We ran r2SCAN ΔSCF on a Ga atom (neighbours O at 1.81, 1.84, 1.86 and 1.87 Å; nearest metal Zn at 2.88 Å) in InGaZnO$_4$ in a low-density amorphous state at 5.53 g/cm³ (pristine, quenched model 4) (remark: not checked against measurements; a learned potential made the glass) and found that its gallium 2p core-level binding energy minus its mean value in the film without defects is -0.33 eV.